Simulation summary

Within r²SCAN, MgCu2P2O8 (P1) is found to have a lattice parameter a of 4.836 Å, a lattice parameter b of 5.291 Å and a lattice parameter c of 6.295 Å.
Within r²SCAN, a (101)-oriented film of Sc2O (about 12 Å thick, with Ga for the outermost Sc) is found to have a workfunction of 3.5 eV.
PtPdNi3 (C2/m) was studied in r²SCAN, where its lattice parameter a equals 8.458 Å, its lattice parameter b equals 2.655 Å and its lattice parameter c equals 11.40 Å.
Within BEEF-vdW, the (110) surface of Sc3RhNi2 (P4/mmm) (4.4 Å film) is found to have a theoretical energy gap of 0.0 eV.